DFT results

Within r²SCAN, NiTa2Ge in No. 2 is found to have a maximum ρλ over the transport axes of 22.2 ×10⁻¹⁶ Ω m². Within r²SCAN, PuAc2O6 in No. 58 is found to have a shortest Pu–O bond length of 1.97 Å and a shortest Ac–O bond length of 2.43 Å. BaNiPdSb2 in I-4m2 was studied in r²SCAN, where its maximum ρλ over the transport axes equals 16.7 ×10⁻¹⁶ Ω m². Y4AsP3 in Cmmm was studied in r²SCAN, where its formation energy from the elements equals -1.9 eV atom⁻¹. TaSn2 in I4/mcm was studied in r²SCAN, where its electric field gradient (EFG) V_zz at tantalum nuclei equals -26.7 ×10²¹ V/m², its η_Q(Ta) equals 0.00, its Ta quadrupolar coupling magnitude equals 2050 MHz, its frequency of the uppermost Ta NQR line equals 439 MHz, its electric field gradient (EFG) V_zz at tin nuclei equals -24.4 ×10²¹ V/m² and its η_Q(Sn) equals 0.28. SnTe2 (tin ditelluride) in No. 186 was studied in r2SCAN+rVV10, where its atomic volume equals 32 Å^3/atom. CaMnZnH6 in P63/mmc was studied in r²SCAN, where its m_e* equals 3.20 mₑ. Within r²SCAN, PdAg2Cs3F9 in No. 164 is found to have an electric field gradient (EFG) V_zz at silver nuclei of 0.57 ×10²¹ V/m² and a η_Q(Ag) of 0.00. CuAl2O4 (copper aluminate) in No. 141 was studied in r²SCAN, where its band-gap shift per unit pressure equals 10.1 meV/GPa, its calculated band gap volume deformation potential equals -2.03 eV, its calculated dE_g^dir/d ln V equals -2.10 eV, its d ln M/d ln V equals -0.06 and its bulk modulus B equals 200 GPa. Within r²SCAN, VAl12 in Im-3 is found to have an electric field gradient (EFG) V_zz at vanadium nuclei of 0.00 ×10²¹ V/m², an electric field gradient (EFG) V_zz at aluminum nuclei of -1.60 ×10²¹ V/m², a η_Q(Al) of 0.56, an Al quadrupolar coupling magnitude of 5.66 MHz and a frequency of the uppermost Al NQR line of 1.61 MHz. Within r2SCAN+rVV10, RuCe4At5 in No. 12 is found to have an atomic volume of 39 Å^3/atom. Within r²SCAN, La3Rh4Ga4 in C2/m is found to have a Re ε_r at 633 nm wavelength of -2.1 and an Im(ε) at 633 nm of 19.